| formula | symmetry | system | functional | remark | surface energy [J/m²] |
|---|---|---|---|---|---|
| MgGa2SiAs4 | I-42m | (110) surface | DFT-r2SCAN | - | 0.7 |
| tetragonal Be2O3Pd(2 0 1) surface | P42/mmc | - | DFT-r2SCAN | - | 1.4 |
| orthorhombic Ca2O4Sn(0 1 1) surface | Pbam | - | DFT-r2SCAN | - | 1.4 |
| cubic BeSe4Zn3(1 1 0) surface | P-43m | - | r2SCAN+rVV10 | - | 0.6 |
| Sr6Ca2YO9 | R-3 | (2-1-16) surface | r2SCAN+rVV10 | - | 0.6 |
| BaOsIrB2 | I-4m2 | (001) surface | DFT-r2SCAN | - | 0.8 |
| CoAlO3 | R-3 | (11-20) surface, no spin | DFT-r2SCAN | - | 2.4 |
| rhombohedral GdLu3O6(0001) surface | R3 | - | DFT-r2SCAN | - | 1.6 |
| monoclinic LaSb2Se6Y(2 3 0) surface | P21/c | - | DFT-r2SCAN | perhaps lowered by a distortion | 0.4 |
| orthorhombic Cd3FeSe4(0 1 0) surface | Pmm2 | - | DFT-r2SCAN | - | 0.4 |
| La3Cu3Bi2Sb2 | I213 | (321) surface | DFT-r2SCAN | may be polar | 1.0 |
| Cs2Te2S | Cc | (13-1) surface | r2SCAN+rVV10 | - | 0.3 |